BaPo(BO3)2 (space group R-3) | DFT (r2SCAN) | CBM effective mass 0.84 m0
YNi5As2 (space group Immm) | DFT (r2SCAN) | density of states at the Fermi level 0.69 per eV per atom
C17H15N2O2 (space group Cc) | r2SCAN+rVV10 | CBM effective mass 24.00 m0
Hf3CoRh2 (space group P4/mmm) | DFT (r2SCAN) | abs(m_spin) on Co (SOC) 1.62 Bohr magnetons
Ag2SiTe3 (space group Cc) | r2SCAN+rVV10 | Bader partial charge averaged over Ag sites 0.15 e | Bader partial charge averaged over Si sites 0.83 e | Bader partial charge averaged over Te sites -0.38 e
Ti4Fe5Al (space group P4/mmm) | DFT (r2SCAN) | 3d orbital population per Ti atom (occupied states) 2.9 | normalized first moment of the occupied Ti 3d projected density of states about E_F -2.05 eV | 3d orbital population per Fe atom (occupied states) 7.0 | normalized first moment of the occupied Fe 3d projected density of states about E_F -1.54 eV | 3p orbital population per Al atom (occupied states) 2.4 | normalized first moment of the occupied Al 3p projected density of states about E_F -3.37 eV
Ba2IrO4 (space group I4/mmm) | DFT (r2SCAN) | current spin polarisation P -66 %
CaAg2Au (space group Cmcm) | DFT (r2SCAN) | unscreened plasma energy of the conduction electrons 4.77 eV | smallest principal Drude plasma energy ħω_p 3.57 eV | lowest-energy plasmon 7.88 eV | negative of the ratio of the real to the imaginary part of the permittivity at 633 nm 0.78 | fraction of incident sunlight absorbed by an opaque specimen 30 % | luminous transmittance T_lum for a 10 nm thin film 31 %
Ca2NiPoO6 (space group P2_1/c) | r2SCAN+U | mean atoms-in-molecules (AIM) basin volume for Ca 11.5 Å³ | mean atoms-in-molecules (AIM) basin volume for Ni 8.8 Å³ | mean atoms-in-molecules (AIM) basin volume for Po 11.6 Å³ | mean atoms-in-molecules (AIM) basin volume for O 13.3 Å³
CuRhF6 (space group P-31c) | DFT (r2SCAN) | average volume per atom 11.2 Å3/atom
Ru2AlSn (space group P4/mmm) | DFT (r2SCAN) | CIELAB lightness L* 71 | a* -3 | b* -3 | chroma C* 4
ScTaIr2 (space group Pm) | DFT (r2SCAN) | Ta quadrupolar coupling magnitude 375 MHz | highest pure quadrupole resonance frequency of tantalum 79.1 MHz